With RPBE on r2SCAN+rVV10 geometries, we obtain for Pt adatom on free-standing single-layer hexagonal BN with a four-atom vacancy (one N plus its three nearest neighbours) whose 6 rim atoms are singly H-terminated (remark: the same calculation in r2SCAN+rVV10 missed its lab check) a depth of the deepest binding site below the free-atom energy (positive if bound) of 1.30 eV, a transition-state energy for penetration relative to the free atom of -0.10 eV, an energy of the lowest-energy site referenced to the adatom on the pristine sheet of -0.27 eV and a relative energy of the pass-through transition state (zero: adatom on pristine sheet) of 0.93 eV.

With RPBE on r2SCAN+rVV10 geometries, we obtain for one gold atom on an unsupported 1H-MoTe<sub>2</sub> monolayer with a pair of tellurium vacancies stacked directly above one another in the two faces (remark: the same calculation in r2SCAN+rVV10 missed its lab check) a depth of the deepest binding site below the free-atom energy (positive if bound) of 1.74 eV, a transition-state energy for penetration relative to the free atom of -1.20 eV, an energy of the lowest-energy site referenced to the adatom on the pristine sheet of -1.10 eV and a relative energy of the pass-through transition state (zero: adatom on pristine sheet) of -0.56 eV.

Calculations on the Si_Cu + N_i defect complex in Cu (copper) (Fm-3m) (supercell with 108 lattice sites) with PBEsol on rescaled r2SCAN geometries (remark: not checked against measurements) yield a maximum binding energy among the configurations examined (attraction positive) of 0.391 eV.

Calculations on a single Ga atom on unsupported monolayer hexagonal BN with a six-atom ring hole passivated by 6 H, one per rim atom with RPBE on r2SCAN+rVV10 geometries (remark: the same calculation in r2SCAN+rVV10 missed its lab check) yield a depth of the deepest binding site below the free-atom energy (positive if bound) of 0.17 eV, a transition-state energy for penetration relative to the free atom of 0.81 eV, an energy of the lowest-energy site referenced to the adatom on the pristine sheet of -0.24 eV and a relative energy of the pass-through transition state (zero: adatom on pristine sheet) of 0.74 eV.

Calculations on one Re atom on free-standing monolayer h-BN with a single B vacancy whose 3 rim atoms are replaced by O with RPBE on r2SCAN+rVV10 geometries (remark: the same calculation in r2SCAN+rVV10 missed its lab check; a second code binds it more weakly) yield a depth of the deepest binding site below the free-atom energy (positive if bound) of -0.07 eV.

Calculations on a single Ni atom on freestanding graphene containing a 21.8° tilt grain boundary composed of 5-7 rings with RPBE on r2SCAN+rVV10 geometries (remark: the same calculation in r2SCAN+rVV10 missed its lab check) yield a depth of the deepest binding site below the free-atom energy (positive if bound) of 0.99 eV, a transition-state energy for penetration relative to the free atom of 2.65 eV, an energy of the lowest-energy site referenced to the adatom on the pristine sheet of -0.23 eV and a relative energy of the pass-through transition state (zero: adatom on pristine sheet) of 3.40 eV.

With RPBE on r2SCAN+rVV10 geometries, we obtain for one Hf atom on unsupported monolayer 1H-MoS<sub>2</sub> with a 21.8° tilt boundary of pentagon-heptagon pairs, Mo-Mo bonded (remark: the same calculation in r2SCAN+rVV10 missed its lab check) a depth of the deepest binding site below the free-atom energy (positive if bound) of 5.74 eV, a transition-state energy for penetration relative to the free atom of -4.01 eV, an energy of the lowest-energy site referenced to the adatom on the pristine sheet of -3.81 eV and a relative energy of the pass-through transition state (zero: adatom on pristine sheet) of -2.07 eV.

With r2SCAN+rVV10, we obtain for Cs on pristine free-standing 1L h-BN (single atom) (remark: this method missed its lab check) a depth of the deepest binding site below the free-atom energy (positive if bound) of 0.28 eV, a transition-state energy for penetration relative to the free atom of 13.33 eV, an E<sub>f</sub> at the lowest-energy site (μ_Cs = bulk Cs) of 0.50 eV and an energy change on moving one Cs atom from the bulk to the transition state for crossing the sheet of 14.11 eV.

Calculations on one Co atom on substrate-free graphene with a V<sub>6</sub> hole (one C6 ring removed) and one H attached to each of its 6 rim atoms with HSE06+rVV10 on r2SCAN+rVV10 geometries (remark: the same calculation in r2SCAN+rVV10 missed its lab check) yield a depth of the deepest binding site below the free-atom energy (positive if bound) of 0.74 eV, a transition-state energy for penetration relative to the free atom of 0.40 eV, an energy of the lowest-energy site referenced to the adatom on the pristine sheet of -0.46 eV and a relative energy of the pass-through transition state (zero: adatom on pristine sheet) of 0.67 eV.

With HSE06+rVV10 on r2SCAN+rVV10 geometries, we obtain for a single Bi atom on freestanding graphene containing a 21.8° tilt grain boundary composed of 5-7 rings (remark: the same calculation in r2SCAN+rVV10 missed its lab check) a depth of the deepest binding site below the free-atom energy (positive if bound) of 0.21 eV, a transition-state energy for penetration relative to the free atom of 10.53 eV, an energy of the lowest-energy site referenced to the adatom on the pristine sheet of -0.01 eV and a relative energy of the pass-through transition state (zero: adatom on pristine sheet) of 10.72 eV.

Calculations on single Ag atom on freestanding 1H-WS<sub>2</sub> monolayer with two adjacent S column vacancies (four S atoms missing) with rev-vdW-DF2 on r2SCAN+rVV10 geometries (remark: the same calculation in r2SCAN+rVV10 missed its lab check) yield a depth of the deepest binding site below the free-atom energy (positive if bound) of 2.33 eV, a transition-state energy for penetration relative to the free atom of 1.22 eV, an energy of the lowest-energy site referenced to the adatom on the pristine sheet of -1.75 eV and a relative energy of the pass-through transition state (zero: adatom on pristine sheet) of 1.80 eV.

With PBEsol on rescaled r2SCAN geometries, we obtain for the Ru_Al + O_i defect complex in Al (aluminium) (Fm-3m) (108-atom host supercell, defects separated by 2.23 Å, no host atom adjacent to both, 3 aluminum atoms next to the oxygen) (remark: not checked against measurements; takes r2SCAN's k-mesh correction, which is too large for this functional) an E<sub>b</sub> (positive if bound) of -0.658 eV.

With r2SCAN+rVV10 on rev-vdW-DF2 geometries, we obtain for lone magnesium atom on a free-standing one-layer 1H-TaS<sub>2</sub> membrane with one missing S atom in the top face (remark: this method missed its lab check; noisy, as this method makes the sheet falsely magnetic) a depth of the deepest binding site below the free-atom energy (positive if bound) of 2.22 eV, a transition-state energy for penetration relative to the free atom of 0.41 eV, an energy of the lowest-energy site referenced to the adatom on the pristine sheet of 0.45 eV and a relative energy of the pass-through transition state (zero: adatom on pristine sheet) of 3.08 eV.

Calculations on lone cadmium atom on a free-standing one-layer 1H-TaS<sub>2</sub> membrane with one missing S atom in the top face with r2SCAN+rVV10 on rev-vdW-DF2 geometries (remark: this method missed its lab check; noisy, as this method makes the sheet falsely magnetic) yield a depth of the deepest binding site below the free-atom energy (positive if bound) of 1.30 eV, a transition-state energy for penetration relative to the free atom of 2.69 eV, an energy of the lowest-energy site referenced to the adatom on the pristine sheet of -0.68 eV and a relative energy of the pass-through transition state (zero: adatom on pristine sheet) of 3.31 eV.

Calculations on lone ruthenium atom on a free-standing one-layer 1H-MoSe<sub>2</sub> membrane with one missing Se atom in the top face with RPBE on r2SCAN+rVV10 geometries (remark: the same calculation in r2SCAN+rVV10 missed its lab check) yield a depth of the deepest binding site below the free-atom energy (positive if bound) of 4.03 eV, a transition-state energy for penetration relative to the free atom of -1.29 eV, an energy of the lowest-energy site referenced to the adatom on the pristine sheet of -2.12 eV and a relative energy of the pass-through transition state (zero: adatom on pristine sheet) of 0.62 eV.

Calculations on a single Na adatom on suspended single-layer 1H-MoS<sub>2</sub> in which one vertical S pair is replaced by O with rev-vdW-DF2 on r2SCAN+rVV10 geometries (remark: the same calculation in r2SCAN+rVV10 missed its lab check) yield a depth of the deepest binding site below the free-atom energy (positive if bound) of 1.60 eV, a transition-state energy for penetration relative to the free atom of 5.52 eV, an energy of the lowest-energy site referenced to the adatom on the pristine sheet of -0.41 eV and a relative energy of the pass-through transition state (zero: adatom on pristine sheet) of 6.70 eV.

With r2SCAN+rVV10, we obtain for Bi adatom on a free-standing 1T-SnS<sub>2</sub> monolayer with a nearest-neighbour S divacancy across the layer, one vacancy in the top and one in the bottom face (remark: this method missed its lab check) a depth of the deepest binding site below the free-atom energy (positive if bound) of 1.95 eV, a transition-state energy for penetration relative to the free atom of 0.12 eV, an E<sub>f</sub> at the lowest-energy site (μ_Bi = bulk Bi) of 0.60 eV, an energy change on moving one Bi atom from the bulk to the transition state for crossing the sheet of 2.66 eV, an energy of the lowest-energy site referenced to the adatom on the pristine sheet of -1.21 eV and a relative energy of the pass-through transition state (zero: adatom on pristine sheet) of 0.86 eV.

Calculations on W adatom on a free-standing 1T-SnS<sub>2</sub> monolayer with a nearest-neighbour S divacancy across the layer, one vacancy in the top and one in the bottom face with HSE06+rVV10 on r2SCAN+rVV10 geometries (remark: the same calculation in r2SCAN+rVV10 missed its lab check; a lower state that displaces an atom of the sheet isn't counted) yield a depth of the deepest binding site below the free-atom energy (positive if bound) of 6.63 eV and an energy of the lowest-energy site referenced to the adatom on the pristine sheet of -2.04 eV.

Calculations on one Bi atom on free-standing monolayer 1H-WS2 with one W vacancy with RPBE on r2SCAN+rVV10 geometries (remark: the same calculation in r2SCAN+rVV10 missed its lab check) yield a depth of the deepest binding site below the free-atom energy (positive if bound) of 1.83 eV, a transition-state energy for penetration relative to the free atom of 0.09 eV, an energy of the lowest-energy site referenced to the adatom on the pristine sheet of -1.91 eV and a relative energy of the pass-through transition state (zero: adatom on pristine sheet) of 0.02 eV.

Calculations on one Si atom on free-standing monolayer h-BN with a single N vacancy (the relaxed defect's two sides differ, and one is called the upper) with r2SCAN+rVV10 (remark: barely checked against measurements) yield an E(host) + E(free atom) − E(host + atom) at the lowest-energy site of 4.92 eV and an energy relative to an adatom on the pristine sheet (at its deepest site) of -4.18 eV.

With r2SCAN+rVV10, we obtain for one sodium atom on free-standing monolayer 1H-WS<sub>2</sub> with one tungsten vacancy (remark: this method missed its lab check) a depth of the deepest binding site below the free-atom energy (positive if bound) of 3.06 eV, a transition-state energy for penetration relative to the free atom of -1.89 eV, an E<sub>f</sub> at the lowest-energy site (μ_Na = bulk Na) of -1.92 eV, an energy change on moving one Na atom from the bulk to the transition state for crossing the sheet of -0.75 eV, an energy of the lowest-energy site referenced to the adatom on the pristine sheet of -2.01 eV and a relative energy of the pass-through transition state (zero: adatom on pristine sheet) of -0.84 eV.

Calculations on one tungsten atom on an unsupported 1H-WSe<sub>2</sub> monolayer with a pair of selenium vacancies stacked directly above one another in the two faces with rev-vdW-DF2 on r2SCAN+rVV10 geometries (remark: the same calculation in r2SCAN+rVV10 missed its lab check) yield a depth of the deepest binding site below the free-atom energy (positive if bound) of 5.54 eV, a transition-state energy for penetration relative to the free atom of -3.48 eV, an energy of the lowest-energy site referenced to the adatom on the pristine sheet of -4.22 eV and a relative energy of the pass-through transition state (zero: adatom on pristine sheet) of -2.16 eV.

Calculations on Pb adatom on a free-standing 1T-ZrS<sub>2</sub> monolayer with a nearest-neighbour S divacancy across the layer, one vacancy in the top and one in the bottom face with rev-vdW-DF2 on r2SCAN+rVV10 geometries (remark: the same calculation in r2SCAN+rVV10 missed its lab check; the empty opening is metastable) yield a depth of the deepest binding site below the free-atom energy (positive if bound) of 2.82 eV and an energy of the lowest-energy site referenced to the adatom on the pristine sheet of -0.23 eV.

Calculations on one Ta atom on free-standing monolayer 1T-TiS2 with one S vacancy in the upper face with r2SCAN+rVV10 (remark: this method missed its lab check; the atom pulls one of the sheet's from its place) yield a depth of the deepest binding site below the free-atom energy (positive if bound) of 6.94 eV, a transition-state energy for penetration relative to the free atom of -5.17 eV, an E<sub>f</sub> at the lowest-energy site (μ_Ta = bulk Ta) of 1.37 eV, an energy change on moving one Ta atom from the bulk to the transition state for crossing the sheet of 3.14 eV, an energy of the lowest-energy site referenced to the adatom on the pristine sheet of -0.43 eV and a relative energy of the pass-through transition state (zero: adatom on pristine sheet) of 1.34 eV.